DFT results

Task: estimate the vdW-DF-cx result for a neutral P vacancy (site 1 of 2) in In5N3P2 (R3m) (30-atom cell).
Answer: electronic density of states near the Fermi level (within about 0.4 eV) 0.151 states/eV per atom

Task: estimate the HSEsol result for AlNb4C2P (P-6m2).
Answer: electronic density of states near the Fermi level (within about 0.4 eV) 0.299 states/eV per atom

Q: What does MS1 give for AlTa2C MAX phase?
A: The electronic density of states near the Fermi level (within about 0.4 eV) is 0.303 states/eV per atom.

Task: estimate the BLYP result for FeV2S4 (C2/m).
Answer: electronic density of states near the Fermi level (within about 0.4 eV) 0.926 states/eV per atom, spin polarisation of the electronic states near the Fermi level -24.66 % and largest local magnetic moment (spin contribution) 2.920 Bohr magnetons

Task: estimate the r2SCAN result for the Hf_Sc defect (site 2 of 3) in Sc5SeS5 (P-1) (substituted fraction x = 1/15).
Answer: electronic density of states near the Fermi level (within about 0.4 eV) 0.379 states/eV per atom

Task: estimate the PBEsol result for the neutral v_Al defect in AlZn2MgCa (I-4m2) (25-atom supercell).
Answer: electronic density of states near the Fermi level (within about 0.4 eV) 0.492 states/eV per atom

Task: estimate the r2SCAN+D3(BJ) result for IrLi2I5Br (Cm) (remark: doubtful: the cells may be in different spin or electronic states, so their differences needn't come from the stated change).
Answer: electronic density of states near the Fermi level (within about 0.4 eV) 0.635 states/eV per atom and formation energy referenced to the P-31m phases of Li2IrBr6 and Li2IrI6 -0.162 meV atom⁻¹

Q: What does r2SCAN-L give for the P_C defect (site 2 of 2) in Ti7HfC2N2 (Pmm2) (substituted fraction x = 1/8)?
A: The electronic density of states near the Fermi level (within about 0.4 eV) is 0.569 states/eV per atom.

Q: What does MN15-L give for Al4ScY3 (Im-3m)?
A: The electronic density of states near the Fermi level (within about 0.4 eV) is 0.357 states/eV per atom.

Task: estimate the PBEsol result for W substituting for Cu in CaCuO2 (P4/mmm) (1 in 8).
Answer: electronic density of states near the Fermi level (within about 0.4 eV) 0.193 states/eV per atom

Task: estimate the HISS result for the neutral v_Zr defect (site 2 of 3) in Zr5S8 (R-3m) (26-atom supercell).
Answer: electronic density of states near the Fermi level (within about 0.4 eV) 0.174 states/eV per atom

Task: estimate the HSE06 result for the neutral Ni_Ge defect in Ni5Ge2 (Cccm) (28-atom supercell).
Answer: electronic density of states near the Fermi level (within about 0.4 eV) 0.473 states/eV per atom